| crystal | symmetry | theory | E_form [eV per atom] |
|---|---|---|---|
| monoclinic ordered Mg₀.₂₅Cd₀.₇₅S | C2/m | r2SCAN+rVV10+SOC | -1.02 |
| orthorhombic Ru₆Zr₂HfSc₃ | Immm | DFT (PBEsol) | -0.65 |
| Pt5GaP | P4/mmm | SCAN | -0.52 |
| orthorhombic Al₂ZrZn₃Ir₆ | Immm | BLYP | -0.78 |
| trigonal HfCuN₂ | P3m1 | r2SCAN meta-GGA | -0.74 |
| Ti2MoNbRu4 | P4/mmm | DFT (PBEsol) | -0.31 |
| tetragonal InAuCa₂ | P4/mmm | TPSS | -0.59 |
| LaPdZnSi2 | I-4m2 | OFR2 | -0.79 |